crystal & space group & system & theory & remark & result \\
\hline
MoWS$_{2}$Se$_{2}$ & No. 6 & -1.5% equibiaxial strain in (001), other strain components zero & PBE+D3(BJ) & doubtful & electron effective mass 0.53 m_0 \\
Cd$_{2}$SnPb$_{2}$S$_{5}$ & No. 160 & - & PET-MAD-S 1.6 (machine-learned potential) & - & atomic volume 24 A^3/atom \\
AlIn$_{2}$PSb$_{2}$ & No. 12 & - & PBE & - & crystal density 5.499 g/cm³; average nearest-neighbor distance 2.669 Å; length of lattice vector a 6.147 Å; unit cell dimension b 5.877 Å; c-axis lattice parameter 17.77 Å; lattice angle β of the conventional cell 92.41 degrees \\
AlB3N4 & Pm & +1.8% shear strain between [100] and [010] & PBEsol & doubtful & direction-averaged hole mass m$_{h}$ (harmonic mean) 0.946 m_0 \\